DFT results

When cobalt at an interstitial site in 4H-SiC (4H polytype, charge +1, spin 1, about C3v symmetry, nucleus: Si with 4 C at 1.86 to 1.93 Å and 1 Co at 2.52 Å, 2.52 Å from the atom with the most spin, mean of 3 alike) is calculated with DD-PBE0 on HSE06 geometries (remark: the isotropic part lacks core polarization), the Fermi-contact hyperfine coupling a for silicon-29 is -7.13 MHz and the ²⁹Si anisotropic HFCC A_aniso (A∥ = A_iso + 2A_aniso) is -0.84 MHz. When hydrogen at an interstitial site next to silicon-site titanium in β-Si3N4 (space group P63/m, no. 176) (charge -2, spin 1/2, about Cs symmetry, nucleus: Si with 4 N at 1.67 to 1.82 Å and 1 H at 1.75 Å, 2.84 Å from the atom with the most spin, mean of 2 alike) is calculated with PBEsol on HSE06 geometries (remark: the isotropic part lacks core polarization), the Fermi-contact hyperfine coupling a for silicon-29 is -16.0 MHz and the ²⁹Si anisotropic HFCC A_aniso (A∥ = A_iso + 2A_aniso) is -1.08 MHz. We ran HSE06 on a nitrogen antisite on the oxygen site in orthorhombic Si2N2O (space group Cmc21, no. 36) (charge +1, spin 1, about Cs symmetry, nucleus: Si with 1 O at 1.62 Å and 3 N at 1.71 to 1.74 Å, 3.57 Å from the atom with the most spin, mean of 2 alike) (remark: HSE06, which gave the structure, may spread the hole too far; the isotropic part lacks core polarization) and found that its Fermi-contact hyperfine coupling a for silicon-29 is 1.79 MHz and its ²⁹Si anisotropic HFCC A_aniso (A∥ = A_iso + 2A_aniso) is -0.26 MHz. We ran r2SCAN on HSE06 geometries on Au on Si's site next to interstitial H in diamond cubic Si (space group Fd-3m) (charge +1, spin 1/2, about C1 symmetry, nucleus: Si with 4 Si at 2.36 to 2.37 Å, 3.8 Å from the atom with the most spin) (remark: the isotropic part lacks core polarization) and found that its Fermi-contact hyperfine coupling a for silicon-29 is -17.2 MHz and its ²⁹Si anisotropic HFCC A_aniso (A∥ = A_iso + 2A_aniso) is -3.91 MHz. When Se on O's site in alpha-quartz SiO2 (space group P3221) (charge +1, spin 1/2, about C1 symmetry, nucleus: Si with 3 O at 1.58 to 1.59 Å and 1 Se at 2.28 Å, 2.28 Å from the atom with the most spin, mean of 2 alike) is calculated with HSE06 (remark: the isotropic part lacks core polarization), the Fermi-contact hyperfine coupling a for silicon-29 is 23.3 MHz and the ²⁹Si anisotropic HFCC A_aniso (A∥ = A_iso + 2A_aniso) is 0.77 MHz.